Calculated properties

Compound  System  Method  Remark  Infrared intensity (per cell, field normal to the surface) [km/mol]
α-cristobalite SiO2(101) with 4.9 single silanols per nm²  band of the rock of CH3 bonded to N (the 3rd highest in wavenumber of 3 such; 4 modes per cell) at the reacting site after the step O-H* + HfCp(NMe2)3 → O-Hf(C5H5)(NMe2)2* + HNMe2, 1.6 nm² cell  rev-vdW-DF2  not checked against measurements; the product may have lower forms  17